## tetragonal BaCdAsF (P4/nmm)
DFT (r2SCAN) results
formation energy: -2.1 eV/atom

## cubic ZnAg2Sn (Fm-3m)
DFT (PBE) results
formation energy: 0.1 eV/atom

## HfSiC2 (P63mc)
DFT (r2SCAN) results
remark: doubtful: it includes the strain energy of another functional's geometry
formation energy: -0.2 eV/atom

## VTiSi2 (Cmmm)
vdW-DF-cx results
formation energy: -0.5 eV/atom

## monoclinic Ni3Ga4 (C2/m)
WC results
remark: doubtful: it includes the strain energy of another functional's geometry
formation energy: -0.3 eV/atom

## tetragonal Fe5Co4Mn (P4/mmm)
MACE-MPA-0 (machine-learned potential) results
formation energy: 0.0 eV/atom

## hexagonal GeSb2Te4 (R-3m)
r2SCAN+rVV10 results
formation energy: -0.1 eV/atom
measured: formation enthalpy = -79.14 kJ/mol, or -0.1172 eV/atom (layered tetradymite-like, 298 K, silver-saturated, extrapolated from 455-505 K, EMF of galvanic cells)

## Pb3HfTi2O9 (Cm)
DFT (PBEsol) results
formation energy: -2.5 eV/atom

## monoclinic MgCd5S3Se3 (Pm)
LAK results
remark: doubtful: it includes the strain energy of another functional's geometry
formation energy: -1.0 eV/atom

## monoclinic ZrVMoSi6 (P2)
rev-vdW-DF2 results
remark: doubtful: it includes the strain energy of another functional's geometry
formation energy: -0.4 eV/atom

## cubic perovskite PbMoO3 (Pm-3m)
DFT (PBEsol) results
formation energy: -1.6 eV/atom

## orthorhombic TiWAl2Ru2 (Imm2)
DFT (r2SCAN) results
remark: doubtful: it includes the strain energy of another functional's geometry
formation energy: -0.3 eV/atom

## tetragonal GePb3 (P-4m2)
DFT (PBE) results
formation energy: 0.3 eV/atom

## trigonal MoVS2Se2 (P3m1)
PET-OMat-S (machine-learned potential) results
remark: doubtful: it includes the strain energy of another functional's geometry
formation energy: -0.8 eV/atom

## orthorhombic VWN2 (Pmm2)
DFT-LDA results
formation energy: -1.1 eV/atom

## orthorhombic Mg2Hg2OF6 (Pmmn)
SevenNet-l3i5 (machine-learned potential) results
formation energy: -2.3 eV/atom

## tetragonal LaMnAu2 (P4/mmm)
PET-OMat-S (machine-learned potential) results
formation energy: -0.4 eV/atom

## monoclinic Li2CuAl3O6 (C2/m)
DFT (PBE) results
formation energy: -2.4 eV/atom

## tetragonal Cs3Ca2Cl7 (I4/mmm)
DFT-LDA results
remark: doubtful: it includes the strain energy of another functional's geometry
formation energy: -2.6 eV/atom

## tetragonal SrCaIrO4 (I4mm)
RPBE results
remark: doubtful: it includes the strain energy of another functional's geometry
formation energy: -1.8 eV/atom

## rhombohedral Bi2FeAlO6 (R3)
DFT (PBEsol) results
remark: not the ground state
formation energy: -1.7 eV/atom

## monoclinic Ta4Nb2N3 (C2/m)
SCAN results
remark: doubtful: it includes the strain energy of another functional's geometry
formation energy: -1.0 eV/atom

## Pb2BiNbO6 (Amm2)
AM05 results
formation energy: -1.6 eV/atom

## rhombohedral Hf8C5 (R-3m)
SevenNet-l3i5 (machine-learned potential) results
formation energy: -0.8 eV/atom

## LiO3Cl (P21/m)
TPSS results
remark: doubtful: it includes the strain energy of another functional's geometry
formation energy: -0.6 eV/atom
measured: LiO3Cl (phase not stated): formation enthalpy = -87.36 kcal/mol

## YBi2 (Cmce)
LAK results
formation energy: -0.5 eV/atom

## orthorhombic Hf3ZrN2 (Amm2)
DFT-LDA results
remark: doubtful: it includes the strain energy of another functional's geometry
formation energy: -1.7 eV/atom

## tetragonal TiWCo2 (P4/mmm)
DFT (PBE) results
remark: doubtful: it includes the strain energy of another functional's geometry
formation energy: -0.1 eV/atom

## orthorhombic SiGe9 (Imm2)
DFT (PBEsol) results
formation energy: 0.0 eV/atom

## cubic MgSc2O4 (Fd-3m)
DFT (PBEsol) results
formation energy: -3.4 eV/atom

## tetragonal Mg3SeTe2 (I-4m2)
SevenNet-0 (machine-learned potential) results
formation energy: -1.0 eV/atom

## rhombohedral SnSi6C7 (R3m)
DFT (PBEsol) results
formation energy: 0.0 eV/atom